With SG4, we obtain for AlZn₂Ag₃ (Cmmm) a mean atomic volume of 15 Å³ per atom.

Calculations on ZnV2O6 (Amm2) with SevenNet-l3i5+D3(BJ) (machine-learned potential) yield a Voigt–Reuss–Hill shear modulus of 13.42 GPa, a polycrystalline Young's modulus (Hill) of 37.43 GPa, an isotropic Poisson ratio (VRH) of 0.395, a polycrystalline longitudinal elastic wave velocity vl of 4.924 km/s, a transverse wave speed cT in a polycrystalline solid of 2.055 km/s and a Debye temperature derived from elastic moduli of 278.9 K.

Calculations on Rh₃Cu (I4/mmm) (lattice fixed to that of IrRh₃) with r²SCAN yield a ρλ figure of merit for basal-plane transport of 5.513 10⁻¹⁶ Ω m² and a ρ0 × λ (∥ c) of 11.12 10⁻¹⁶ Ω m².

With r2SCAN+D3(BJ), we obtain for Cd2HgAsI3 (Pm) a harmonic average of the effective mass of holes over crystal directions of 0.672 m₀.

Calculations on A15 IrV₃ with r²SCAN yield an E_f of -0.6 eV atom⁻¹.

With PBEsol, we obtain for Ga₂Ru (Fddd) (-2% (100) biaxial strain) a strain energy of 13.85 meV atom⁻¹ and a mean in-plane stress (negative in compression) of -8.273 GPa.

With r2SCANh, we obtain for B3As2Sb (P3m1) a computed band gap of 1.4 eV.

With MACE-MPA-0 (machine-learned potential), we obtain for Cr₃Sr₂As₂O₂ (I-4m2) (under 12 GPa pressure) (remark: without LO-TO splitting) an ω_max(Γ) of 606 cm-1.

Calculations on NaLiSc2Te4 (I-4) with PBEsol yield a Debye temperature derived from elastic moduli of 101.7 K.

With PBEsol, we obtain for FeBe3 (P4/mmm) (+1.6% uniaxial strain along [110], other dimensions held) (remark: not the ground state) a net spin moment of 0.0 μB per atom.

With r²SCAN, we obtain for Co₅AlTa₂ (C222) ([100] axis strained uniaxially by -1.2%) a net spin moment of 0.4 μB per atom.

Calculations on CuNa₂As (Cmcm) with HSE06 yield a longest As bond length in the first coordination shell of 2.339 Å.

With r²SCAN, we obtain for YRbTe₂ (P6₃/mmc) a lowest q = 0 optical phonon frequency ν_opt (minus sign if imaginary) of 29.27 cm-1, a directionally averaged lattice thermal conductivity κL at 300 K of 2.443 W m⁻¹ K⁻¹, a phonon thermal conductivity κph in the plane normal to c at 300 K of 2.900 W m⁻¹ K⁻¹, a c-axis lattice thermal conductivity at 300 K of 1.529 W m⁻¹ K⁻¹ and a κl,avg (300 K, no isotope scattering) of 2.469 W m⁻¹ K⁻¹.

With PBEsol, we obtain for ScGaSrS₄ (P4/nbm) (remark: doubtful) a harmonic average of the effective mass of holes over crystal directions of 1.533 m₀.

Calculations on Cu₂YGeSi (I4mm) with PET-OMat-S (machine-learned potential) yield an E_f of -0.6 eV atom⁻¹.

Calculations on VTi₃Ta₂C₃ (P3m1) with r²SCAN yield a D(E) averaged from about 0.2 eV below to about 0.2 eV above EF of 0.732 states/eV per atom.

Calculations on In₂CuLiTe₄ (I-42m) with r2SCAN+D3(BJ)-ATM (remark: doubtful) yield a relative permittivity εr (electronic contribution, averaged over directions) of 8.953 and a n_avg (long-wavelength limit, mean over directions) of 2.992.

With LDA, we obtain for La₂Br₄ICl (Amm2) (+1.2% shear, axes [010] and [100]) a computed minimum direct band gap of 2.288 eV.

With optB88-vdW, we obtain for ZrHfNaN₃ (C2/m) (remark: doubtful) a harmonic average of the effective mass of holes over crystal directions of 0.478 m₀.

With PBEsol, we obtain for Zn₂Sr (P4/nmm) a D(E) averaged from about 0.2 eV below to about 0.2 eV above EF of 0.697 states/eV per atom, a ħω_p (directional average) of 4.379 eV, an ωp (basal plane) of 5.095 eV, an ωp ∥ c of 2.372 eV, a product of resistivity and electron mean free path, averaged over directions of 14.35 10⁻¹⁶ Ω m² and a ρλ figure of merit for basal-plane transport of 10.56 10⁻¹⁶ Ω m².

Calculations on Li2NaZnF6 (Fm-3m) with r²SCAN yield a lowest q = 0 optical phonon frequency ν_opt (minus sign if imaginary) of -227.0 cm-1.

With r2SCANh, we obtain for In2Ga3As5 (I-4m2) a mean atomic volume of 25 Å³ per atom.

With r²SCAN, we obtain for GaAl₃P₂Bi₂ (R3m) (-0.75% (0001) biaxial strain) a strain energy of 1.212 meV atom⁻¹ and a mean in-plane stress (negative in compression) of -1.009 GPa.

Calculations on Ti2TaNbC4 (P2/m) with OFR2 yield a mean atomic volume of 11 Å³ per atom.